Calculated properties

scalar-relativistic r²SCAN gives a pair of neutral La and Lu atoms in vacuum (lowest-energy spin-unrestricted solution found) a net number of unpaired spins at a separation of 1.1 Å of 2, a net number of unpaired spins at a separation of 1.2 Å of 2, a net number of unpaired spins at a separation of 1.3 Å of 4, a net number of unpaired spins at a separation of 1.4 Å of 4, a net number of unpaired spins at a separation of 1.5 Å of 4 and a net number of unpaired spins at a separation of 1.6 Å of 4.
scalar-relativistic r²SCAN gives an isolated pair of neutral Ne and Al atoms (lowest electronic state found, spin-unrestricted) a net number of unpaired spins at a separation of 0.4 Å of 1, a net number of unpaired spins at a separation of 0.45 Å of 1, a net number of unpaired spins at a separation of 0.5 Å of 1, a net number of unpaired spins at a separation of 0.6 Å of 1, a net number of unpaired spins at a separation of 0.7 Å of 1 and a net number of unpaired spins at a separation of 0.8 Å of 1.
scalar-relativistic PBE0 predicts that an isolated pair of neutral Sn and Au atoms (lowest electronic state found, spin-unrestricted) (remark: unlike r2SCAN's) has a net number of unpaired spins at a separation of 0.6 Å of 3.
scalar-relativistic CCSD(T) predicts that a pair of neutral Br and La atoms in vacuum (lowest-energy spin-unrestricted solution found) (remark: unlike r2SCAN's) has a net number of unpaired spins at a separation of 2.4 Å of 0.00.
scalar-relativistic r²SCAN gives an isolated pair of neutral Cr and Cs atoms (lowest electronic state found, spin-unrestricted) a net number of unpaired spins at a separation of 2.4 Å of 5, a net number of unpaired spins at a separation of 2.6 Å of 5, a net number of unpaired spins at a separation of 2.8 Å of 5 and a net number of unpaired spins at a separation of 3 Å of 5.
scalar-relativistic ωB97M-V predicts that a pair of neutral Co and Rb atoms in vacuum (lowest-energy spin-unrestricted solution found) (remark: unlike r2SCAN's) has a net number of unpaired spins at a separation of 0.5 Å of 0.00.
scalar-relativistic MP2 gives a pair of neutral H and Ga atoms in vacuum (lowest-energy spin-unrestricted solution found) (remark: unlike r2SCAN's) a net number of unpaired spins at a separation of 0.6 Å of 0.00.
scalar-relativistic Hartree-Fock gives a pair of neutral Y and Sb atoms in vacuum (lowest-energy spin-unrestricted solution found) (remark: unlike r2SCAN's) a net number of unpaired spins at a separation of 0.3 Å of 4, a net number of unpaired spins at a separation of 0.45 Å of 4 and a net number of unpaired spins at a separation of 1.8 Å of 2.
scalar-relativistic LDA predicts that an isolated pair of neutral Fe and Ni atoms (lowest electronic state found, spin-unrestricted) (remark: unlike r2SCAN's) has a net number of unpaired spins at a separation of 0.6 Å of 2 and a net number of unpaired spins at a separation of 1.3 Å of 2.
scalar-relativistic PBE0 predicts that a pair of neutral P and S atoms in vacuum (lowest-energy spin-unrestricted solution found) (remark: unlike r2SCAN's) has a net number of unpaired spins at a separation of 0.5 Å of 1.
scalar-relativistic r²SCAN predicts that a pair of neutral Tc and In atoms in vacuum (lowest-energy spin-unrestricted solution found) (remark: spin-contaminated, so the true ground state's may differ) has a net number of unpaired spins at a separation of 2.2 Å of 4 and a net number of unpaired spins at a separation of 2.4 Å of 4.
scalar-relativistic r²SCAN gives an isolated pair of neutral B and Co atoms (lowest electronic state found, spin-unrestricted) a net number of unpaired spins at a separation of 0.1 Å of 2, a net number of unpaired spins at a separation of 0.125 Å of 2, a net number of unpaired spins at a separation of 0.15 Å of 2, a net number of unpaired spins at a separation of 0.2 Å of 2, a net number of unpaired spins at a separation of 0.25 Å of 0.00 and a net number of unpaired spins at a separation of 0.3 Å of 0.00.
scalar-relativistic Hartree-Fock gives a pair of neutral Sc atoms in vacuum (lowest-energy spin-unrestricted solution found) (remark: unlike r2SCAN's) a net number of unpaired spins at a separation of 0.35 Å of 2, a net number of unpaired spins at a separation of 0.9 Å of 2, a net number of unpaired spins at a separation of 2 Å of 0.00 and a net number of unpaired spins at a separation of 2.2 Å of 2.
scalar-relativistic Hartree-Fock predicts that a pair of neutral S and Pd atoms in vacuum (lowest-energy spin-unrestricted solution found) (remark: unlike r2SCAN's) has a net number of unpaired spins at a separation of 0.8 Å of 2.
scalar-relativistic MP2 predicts that a pair of neutral Ga and Pd atoms in vacuum (lowest-energy spin-unrestricted solution found) (remark: unlike r2SCAN's) has a net number of unpaired spins at a separation of 1 Å of 1.
scalar-relativistic r²SCAN predicts that a pair of neutral K and Sb atoms in vacuum (lowest-energy spin-unrestricted solution found) has a net number of unpaired spins at a separation of 0.7 Å of 4, a net number of unpaired spins at a separation of 0.8 Å of 4, a net number of unpaired spins at a separation of 0.9 Å of 2, a net number of unpaired spins at a separation of 1 Å of 0.00, a net number of unpaired spins at a separation of 1.1 Å of 0.00 and a net number of unpaired spins at a separation of 1.2 Å of 0.00.
scalar-relativistic ωB97M-V predicts that a pair of neutral Zr and In atoms in vacuum (lowest-energy spin-unrestricted solution found) (remark: unlike r2SCAN's) has a net number of unpaired spins at a separation of 1.2 Å of 3, a net number of unpaired spins at a separation of 1.3 Å of 3, a net number of unpaired spins at a separation of 1.4 Å of 3, a net number of unpaired spins at a separation of 1.5 Å of 1, a net number of unpaired spins at a separation of 1.6 Å of 1 and a net number of unpaired spins at a separation of 2 Å of 1.
scalar-relativistic Hartree-Fock gives a pair of neutral Na and Ge atoms in vacuum (lowest-energy spin-unrestricted solution found) (remark: unlike r2SCAN's) a net number of unpaired spins at a separation of 1.1 Å of 3 and a net number of unpaired spins at a separation of 1.2 Å of 3.
scalar-relativistic Hartree-Fock gives an isolated pair of neutral Sn and Re atoms (lowest electronic state found, spin-unrestricted) (remark: unlike r2SCAN's) a net number of unpaired spins at a separation of 1.5 Å of 3 and a net number of unpaired spins at a separation of 1.6 Å of 5.
scalar-relativistic r²SCAN predicts that a pair of neutral Ru and La atoms in vacuum (lowest-energy spin-unrestricted solution found) has a net number of unpaired spins at a separation of 0.9 Å of 1, a net number of unpaired spins at a separation of 1 Å of 1, a net number of unpaired spins at a separation of 1.1 Å of 1, a net number of unpaired spins at a separation of 1.2 Å of 1, a net number of unpaired spins at a separation of 1.3 Å of 1 and a net number of unpaired spins at a separation of 1.4 Å of 1.
scalar-relativistic r²SCAN predicts that an isolated pair of neutral N and Ba atoms (lowest electronic state found, spin-unrestricted) has a net number of unpaired spins at a separation of 0.5 Å of 1, a net number of unpaired spins at a separation of 0.6 Å of 1, a net number of unpaired spins at a separation of 0.7 Å of 1, a net number of unpaired spins at a separation of 0.8 Å of 1, a net number of unpaired spins at a separation of 0.9 Å of 1 and a net number of unpaired spins at a separation of 1 Å of 1.
scalar-relativistic CCSD(T) gives a pair of neutral Mo and Ru atoms in vacuum (lowest-energy spin-unrestricted solution found) (remark: less sure, as one determinant describes the pair poorly; unlike r2SCAN's) a net number of unpaired spins at a separation of 1.1 Å of 2.
scalar-relativistic r²SCAN gives a pair of neutral N and Ne atoms in vacuum (lowest-energy spin-unrestricted solution found) a net number of unpaired spins at a separation of 1.3 Å of 1, a net number of unpaired spins at a separation of 1.4 Å of 1, a net number of unpaired spins at a separation of 1.5 Å of 3, a net number of unpaired spins at a separation of 1.6 Å of 3, a net number of unpaired spins at a separation of 1.8 Å of 3 and a net number of unpaired spins at a separation of 2 Å of 3.
scalar-relativistic Hartree-Fock predicts that a pair of neutral Ge and I atoms in vacuum (lowest-energy spin-unrestricted solution found) (remark: unlike r2SCAN's) has a net number of unpaired spins at a separation of 0.4 Å of 3 and a net number of unpaired spins at a separation of 0.7 Å of 1.